Computed values

Formula	Symmetry	System	Method	Remark	Result
corundum (aluminum(III) oxide)	-	complex of a C-for-O substitution and a Mg-for-Al substitution, charge 0, spin 1/2, about C1 symmetry, nucleus: O with 3 Al at 1.82 to 2.06 Å and 1 Mg at 2.05 Å, 2.54 Å from the atom with the most spin	HSE06	-	net p spin on the atom (in its PAW sphere) 0.044 electrons
abstraction reaction Ni(dmap)2 + OH -> Ni(CH3N(CH2)CH2CH(CH3)O)(dmap) + H2O (gas phase)	-	dmap: 1-dimethylamino-2-propoxide	ωB97M-V//ωB97X-D3(BJ) (ωB97X-V for some structures)	this method missed its lab check on activation energies	activation enthalpy at 298 K (from separated reactants, doublet path) -34.0 kJ/mol
wurtzite AlN	P63mc	Mg on Al's site next to Sc on Al's site, charge 0, spin 1/2, about Cs symmetry, nucleus: Al with 4 N at 1.87 to 1.91 Å, 1.91 Å from the atom with the most spin, mean of 2 alike	r2SCAN on HSE06 geometries	-	quadrupole coupling eQVzz/h of ²⁷Al 5.00 MHz; net spin on the atom (in its Voronoi cell) -0.004 electrons
interstitial H near the interface of amorphous La2O3 on amorphous SiO2	-	3.1 Å into the amorphous La2O3 from interface 1, bonded to 1 La + 1 O at charge +1, bonded to 3 La at charge -1	r2SCAN	one site in one model; the same calculation in HSE06 missed its lab check	transition level above valence band of amorphous La2O3 (+1/-1) 2.57 eV
Ta4N5	I4/m, #87	H diffusing interstitially	r2SCAN+rVV10 on rescaled r2SCAN geometries	not checked against measurements	migration barrier for diffusion in three dimensions (without zero-point energy) 2.07 eV; migration barrier for diffusion in three dimensions (with zero-point energy from r2SCAN) 1.99 eV
perovskite-type BaTiO3/BaZrO3 superlattice with (111) interfaces	-	3 and 1 cation planes in turn, stress-free, space group Cm	DD-PBE0 on r2SCAN+rVV10 geometries	not checked against measurements; functionals give different space groups	calculated band gap 3.76 eV
Si(111), with one H on each top Si atom	-	F atom (in C2H2F3O2; bonded to C; one of 3 alike) of reacted CF3COOH (turned into C2H2F3O2 (with H from the slab, on Si)), coverage 0.87 per nm²	HSE06 ΔSCF on r2SCAN+rVV10 geometries	not checked against measurements; other products may be lower	core-level F 1s binding-energy shift (relative to F bonded to C in gaseous CF3COOH) -1.80 eV
tetragonal PbZr0.5Ti0.5O3(001) thin film (space group P4mm) with copper (001) top and bottom electrodes shorted together	-	16 cation planes thick, ending in (Zr,Ti)O2 below and PbO above, ordered alloy, fcc Cu strained to fit the film, single domain, polarized toward the top interface, at the interface that the polarization points away from	r2SCAN+rVV10	not checked against measurements	areal density of contacts from the film's O to the electrode's Cu 12.6 per nm²; shortest length of contacts from the film's O to the electrode's Cu 1.95 Å; mean length of contacts from the film's O to the electrode's Cu 1.95 Å; areal density of contacts from the film's Zr to the electrode's Cu 15.7 per nm²; shortest length of contacts from the film's Zr to the electrode's Cu 2.74 Å; mean length of contacts from the film's Zr to the electrode's Cu 3.16 Å
the second intermediate in the aqueous oxidation of the Si-Si bond of Si(OH)3-Si(SiH3)3 (a cluster model of silicon) by peracetic acid	-	3 further explicit waters, etchant at 1 mol/L, multistep oxidation; at this point: adduct	B3LYP-D4/C-PCM	-	Si-Si distance (bond to the leaving group) 2.366 Å
the aqueous cleavage of the Si-Ge bond of SiF3-Ge(GeH3)3 (a cluster model of SiGe) by water	-	3 further explicit waters, in pure water, associative path	PBE0-D3(BJ)/SMD//B3LYP-D4	this method missed its lab check; ωB97M-V's barriers for Ge and SiGe are far above those from measured etch rates	Gibbs energy barrier at 25 °C (largest rise from the reactants or any minimum reached first) 70.5 kJ/mol; log10 of the Eyring rate per bond in s⁻¹ (25 °C, in pure water) 0.4
magnesium aluminium oxide	Fd-3m, #227	spinel structure, sheared along [-1-12] on (111), with the other stress components free to relax	r2SCAN	-	true shear stress (at 1.4% shear strain) 1.13 GPa; true shear stress (at 3.5% shear strain) 2.91 GPa; true shear stress (at 7% shear strain) 6.06 GPa; true shear stress (at 10.5% shear strain) 9.36 GPa; true shear stress (at 14% shear strain) 12.6 GPa; true shear stress (at 17.5% shear strain) 15.6 GPa
SiH2Cl adsorbed on Ni-terminated δ-Ni2Si(100) (axes b < a < c) precovered with 5.7 Cl per nm²	-	supercell area of 1.05 nm²	rev-vdW-DF2	-	net Bader charge on the adsorbate 0.16 e; work function change on adsorption -0.30 eV; highest harmonic wavenumber of the adsorbate 2185 cm-1
HfSiO4	I41/amd	Be on Hf's site	DD-RSH-CAM	-	highest stable charge 3 e; lowest stable charge -2 e
amorphous Ga-Zn mixed oxide with a molar Ga-to-Zn ratio of 5:1	-	O atom (neighbours Ga at 1.82 Å (which has 4 O), Ga at 1.83 Å (4 O), Zn at 2.02 Å (5 O)), quenched, defect-free, sample ID 3, 1 eV broadening applied, energy calibrant: measured ZnO peak	LAK with a full core hole on r2SCAN geometries	such values missed their lab check; a learned potential made the glass	onset of the O K-edge absorption (where the cross-section reaches 0.25 Mb) 532.74 eV; centroid of the O K-edge absorption (over 528 to 548 eV) 538.43 eV; peak energy of the O K-edge absorption (1st of 2 peaks) 534.5 eV; peak energy of the O K-edge absorption (2nd of 2 peaks) 543.1 eV
Al at the coincidence interface of Ru(0001) with O-terminated α-quartz SiO2(0001)	-	one solute atom per 0.82 nm², matched at 13:4 surface cells, rotated by 13.9°, SiO2 strained by -0.9% and -0.9%	RPBE	not checked against measurements; an idealized interface, with no sites tried inside the SiO2; may depend strongly on the coverage	segregation energy from a substitutional site in bulk Ru (negative if bound) (most stable site) -2.37 eV
4H-carborundum	P6_3mc, #186	complex of a Ga-for-Si substitution and a Sc-for-Si substitution, 4H host, one h and one k site of the Si sublattice, -1 charge state, spin-1/2, near-Cs symmetry	DD-PBE0 on HSE06 geometries	-	net spin on all the C atoms 0.86 electrons; net spin on all the Ga atoms 0.00 electrons; net spin on all the Sc atoms 0.10 electrons; net spin on all the Si atoms 0.03 electrons
amorphous Ga-Zn mixed oxide with a molar Ga-to-Zn ratio of 1:1	-	Zn atom (with a share of the trapped electrons; neighbours O at 2.00, 2.09 and 2.17 Å; nearest metal Ga at 2.44 Å; 5.45 Å from the defect) at an O vacancy holding one H (charge -1; as H on metal; the missing O was bonded to 2 Ga and 1 Zn; nearest metals Zn at 1.7 Å, Ga at 1.9 Å, Zn at 2.5 Å, Zn at 3.0 Å and Ga at 3.1 Å)	r2SCAN ΔSCF	not checked against measurements; a learned potential made the glass; metals trap two of the electrons; includes a lasting rearrangement of the glass; without the cell's charged background, about 0.2 eV higher per unit of positive charge	core-level Zn 2p binding-energy shift (relative to its element's mean in the defect-free film) 0.08 eV
amorphous In-Ga-Zn-O (In:Ga:Zn = 2:1:1)	-	O atom (neighbours Ga at 1.82 Å (which has 4 O), In at 2.07 Å (5 O), In at 2.17 Å (5 O)), quenched, defect-free, sample ID 5, 1 eV broadening applied, energy calibrant: measured ZnO peak	LAK with a full core hole on r2SCAN geometries	such values missed their lab check; a learned potential made the glass	onset of the O K-edge absorption (where the cross-section reaches 0.25 Mb) 532.09 eV; centroid of the O K-edge absorption (over 528 to 548 eV) 538.55 eV; peak energy of the O K-edge absorption (1st of 2 peaks) 536.2 eV; peak energy of the O K-edge absorption (2nd of 2 peaks) 546.8 eV
β-Si3N4(0001) with 6.0 NH2 and 6.0 NH per nm²	-	band of the free N-H stretch of hydrogen-bonded NH2 bonded to Hf and Si (the higher in wavenumber of 2 such; one mode per cell) at the reacting site before the step N-H* + N-Hf(NH2)3* → (N)2Hf(NH2)2* + NH3 (earlier: HfCl4 binds at N-H and loses Cl as HCl, then NH3 replaces the grafted group's Cl with NH2, releasing HCl (three times)), 1.5 nm² cell	PBEsol	not checked against measurements; rough, from few k-points	infrared intensity (per cell, summed over both in-plane directions) 25 km/mol
reaction 1/2 [Cu(Me-amd)]2(g) + 3/2 N2O(g) → Cu(s) + CH3NC(CH3)NCO(g) + H2(g) + 3/2 N2(g) + 1/2 H2O(g)	-	Me-amd: N,N'-dimethylacetamidinate	ωB97M(2) with measured sublimation enthalpies	the same calculation in ωB97M-V missed its lab check	reaction enthalpy at 298 K -3.47 eV
hydroxylated rutile SnO2(110), with 4.7 terminal OH and 4.7 bridging OH per nm²	-	C atom (in C2H5Ga; bonded to 2 H, C and Ga) of the adsorbed product of the step O-H* + O-GaEt2* → (O)2GaEt* + C2H6 (earlier: GaEt3 binds at O-H and loses Et as C2H6), coverage 0.78 per nm²	r2SCAN+rVV10	the product may have lower forms	bond length C-H 1.09 Å; bond length C-C 1.53 Å; bond length C-Ga 1.96 Å; height above the adsorbate-free surface's top heavy atom 2.1 Å
clean wurtzite ZnO(10-10) surface	-	recoil ejection of O from the surface, 1.34 nm² cell at 0 K, topmost O with 3 O-Zn bonds to the surface, kick at 50° from the outward normal and a random open azimuth	HSE06 on r2SCAN geometries	not checked against measurements	frozen-atom removal energy (to take neutral O far away with every atom frozen) 6.00 eV
reconstructed bare m-HfO2 (001) doped with S on O sites (11.4 nm⁻²)	-	recoil ejection of HfS from the surface, outward-normal kick to the whole HfS group incl. shared ligands, 2 Hf-O, 4 Hf-S and 2 S-Hf bonds to the surface, Hf 1.36 Å below the highest atom, 1.06 nm² cell, 0 K, one trajectory, 19.54 eV recoil	r2SCAN molecular dynamics	-	rise of the HfS (at 301.03 fs) 6.53 Å; rise of the HfS (at 349.03 fs) 7.02 Å
missing germanium atom near the interface of pseudomorphic Si0.5Ge0.5 on Si(001)	-	7.7 Å deep in Si0.5Ge0.5 from interface 1, site coordinated by 3 Ge and 1 Si	r2SCAN	one site in one model; a nearby site is lower; a lower state of another sort isn't counted; the same calculation in HSE06 missed its lab check	effective correlation energy U (charge +1) 0.05 eV; effective correlation energy U (charge 0) 0.51 eV
F dopant at the O site of amorphous In-Ga-O with cation ratio In:Ga = 2:1	-	avg. over sites	HSE06	a learned potential made the glass; not checked against measurements; a lower hop is often missed; one hop doesn't show how mobile it is; the sites that gave a value needn't be typical	lowest single-hop barrier (charge +1, F moves to another place) 1.41 eV
orthorhombic (Pca2_1) Hf0.5Zr0.5O2(001) ferroelectric capacitor with Cu(111) electrodes at zero bias	-	8 cation planes thick, ordered alloy, fcc Cu strained to fit the film, abrupt single-domain model, polarization counted from cubic fluorite, polarized from bottom to top, with one O moved from the film's outermost layer into the electrode at the bottom interface, one per 79 Å², neutral cell	r2SCAN+rVV10	this method missed its lab check; the moved atom left the layer that it was put in; includes the electrode's rearranging	energy to move that O into the electrode 0.44 eV
C2H5* decomposition to CH3* and CH2* over the Si-terminated (210) facet of HfSi (lattice parameters ordered b < c < a)	-	-	harmonic transition-state theory on r2SCAN+rVV10//rev-vdW-DF2	the same calculation in rev-vdW-DF2 missed its lab check on barriers	log10 of the forward rate constant in s⁻¹ (200 °C) -0.1; log10 of the forward rate constant in s⁻¹ (300 °C) 2.2; log10 of the forward rate constant in s⁻¹ (400 °C) 3.9; log10 of the backward rate constant in s⁻¹ (300 °C, per site at unit coverages) 0.2
interstitial B at the Σ5 (310)[001] symmetric tilt grain boundary in fluorite CoSi2	-	areal solute density 1.12 atoms/nm²	PBEsol	not checked against measurements; a lower structure may exist	segregation energy from the same sort of site in bulk CoSi2 (negative if bound) (most stable site) -0.88 eV
beta-Ga2O3	C2/m	Re on Ga's site, charge +4, on the Ga site with 4 O at 1.84 to 1.87 Å, atom: Ga with 6 O at 1.90 to 2.33 Å, 3.7 Å from the defect	r2SCAN ΔSCF	such values missed their lab check, which had only other elements	core-level Ga 2p binding-energy shift (relative to the same site in the perfect crystal) 1.44 eV; core-level Ga 2p binding-energy shift (relative to the mean over Ga's sites in the perfect crystal) 1.40 eV; initial-state part of the Ga 2p shift (relative to the same site in the perfect crystal) 1.49 eV; final-state (screening) part of the Ga 2p shift (relative to the same site in the perfect crystal) -0.05 eV
Al-terminated NiAl(100) with subsurface interstitial B	-	areal boron concentration 1.5 nm⁻², lowest-energy configuration with the atom 2.15–4.3 Å below the surface	RPBE on rescaled rev-vdW-DF2 geometries	the same calculation in rev-vdW-DF2 missed its lab check on pure metals; the clean slab may be magnetic; run without spin, though it may be magnetic	absorption energy (B taken from gaseous BH3 minus 3/2 H2, negative if exothermic) 1.51 eV
slab of hexagonal wurtzite AlN(0001) in contact on both sides with the (0001) surface of short-circuited ruthenium electrodes	-	8 cation planes thick, hcp Ru strained to fit the film, abrupt single-domain model, with 1 N added for each outermost cation at its top interface, polarized toward the top interface	PBEsol with a finer k-mesh on r2SCAN+rVV10 geometries	not checked against measurements; includes any change in the interface's reconstruction	energy change from the stoichiometric interface (relative to N2 at 0 K, uncorrected) -0.93 eV per N added
a single Y adatom on bare RuAl(110)	-	-	transition-state theory on r2SCAN+rVV10 with rev-vdW-DF2's prefactor	this method missed its lab check on barriers; the program warned about an electronic state; the slab's magnetism may be an artefact	rate per path of hopping in the second easiest direction (25 °C) 0.16 s⁻¹; rate per path of hopping in the second easiest direction (100 °C) 68 s⁻¹; rate per path of hopping in the second easiest direction (250 °C) 69000 s⁻¹; rate per path of hopping in the second easiest direction (400 °C) 3.2e+06 s⁻¹